First-principles data

Crystal & Space group & System & Functional & Result \\
\hline
In3STe2 & P-3m1, no. 164 & in the Pb3STe2 lattice & GGA-PBEsol & density of states within about 0.2 eV of the Fermi energy 0.486 states/eV per atom \\
ZrTaC2 & P4/mmm, no. 123 & - & PW91 & density of states within about 0.2 eV of the Fermi energy 0.289 states/eV per atom; average vF 7.448 10⁵ m/s \\